DFT results

At the r2SCAN + SOC level, hexagonal La4MgO13Si3 in P63, no. 173 shows a valence spin splitting of 0.00 meV and a conduction spin splitting of 0.00 meV. At the HSE06 level, Cs2PuF6 in P-3m1 shows a calculated band gap of 4.0 eV. According to r²SCAN, tetragonal FeRh6Zn in P4/mmm, no. 123 has a mean Bader charge (Fe) of 0.80 e, a mean Bader charge (Rh) of -0.22 e and a mean Bader charge (Zn) of 0.53 e. According to r2SCAN+U, monoclinic HfO4V in P2/c, no. 13 has a bulk modulus of 245 GPa.